ordered Mg$_{2.5}$Zn$_{0.5}$Ag$_2$ in P4/mmm, No. 123 by PET-OMat-S (machine-learned potential) → lowest optical phonon at the zone centre (negative if imaginary) 51.53 cm⁻¹
SnCoGe in F-43m by MACE-MPA-0 (machine-learned potential) → lowest optical phonon at the zone centre (negative if imaginary) 154.4 cm⁻¹
LaIr2In2 in I4/mmm by PET-MAD-S 1.6 (machine-learned potential) → lowest optical phonon at the zone centre (negative if imaginary) 62.14 cm⁻¹
FeCo$_8$ in I4/mmm, No. 139 by DFT-PBEsol → lowest optical phonon at the zone centre (negative if imaginary) 172.4 cm⁻¹